| Formula | Symmetry | Case | Method | Result |
|---|---|---|---|---|
| tetragonal Ta2Co2Al | P4/mbm, #127 | +1.5% (001) biaxial strain | DFT (PBEsol) | mean in-plane stress, positive in tension 3.652 GPa |
| triclinic C44H34N2O6 | P-1, #2 | - | rMGGAC | theoretical band gap 1.16 eV |
| tetragonal TiPdAu | I4mm, #107 | - | DFT (LDA) | formation energy -0.65 eV per atom |
| orthorhombic MnFe2Ni2Ir7 | Cmm2, #35 | - | PET-OMat-S (machine-learned potential) | shear modulus (Hill average) 122.7 GPa; Young's modulus (Hill average) 303.5 GPa; Poisson's ratio (Hill average) 0.237; longitudinal speed of sound in a polycrystal 4.586 km/s; transverse speed of sound in a polycrystal 2.693 km/s; elastic Debye temperature 374.8 K |
| trigonal Pt2Ni | P-3m1, #164 | - | DFT (PBEsol) | density of states within about 0.2 eV of the Fermi level 1.565 states/eV per atom; mean Fermi velocity 3.364 10⁵ m/s; spin polarisation near the Fermi level -44.12 %; largest spin moment on one atom 0.814 μB |
| InGa3Al2As2Sb4 | P1 | +2% uniaxial strain along [010] | HSE12 | theoretical band gap 1.11 eV |
| monoclinic SrSbO3 | C2/m, #12 | - | DFT (PBEsol) | bulk modulus 137 GPa |
| rhombohedral ordered Rb0.8K0.2H | R-3m, #166 | - | DFT (PBEsol) | formation energy -0.19 eV per atom |